DFT results

We ran r2SCAN+rVV10 on the Pm-3m nickel monoaluminide (110)/Fm-3m protactinium nitride (110) interface and found that its W_sep is 2.27 J m-2, its minimum interfacial distance is 2.09 Å and its ΔΦ (NiAl relative to PaN) is 2.12 eV. When Au3Ta on amorphous Al2O3 is calculated with DFT (r2SCAN) (remark: a learned potential made the glass; this method failed a lab check: effective work function on HfO₂), the effective work function (EWF) is 4.52 eV. We ran r2SCAN+rVV10 on F-43m GaP(111)B on P-3m1 HfSe2(0001) and found that its W_sep is 0.456 J m-2, its minimum interfacial distance is 2.45 Å and its interface dipole potential is -0.163 eV. We ran r2SCAN+rVV10 on the Fm-3m gold (100)/I-4 zinc aluminum selenide (001) interface, coincidence cell 2 (remark: this method failed a lab check: work of separation) and found that its W_sep is 0.863 J m-2.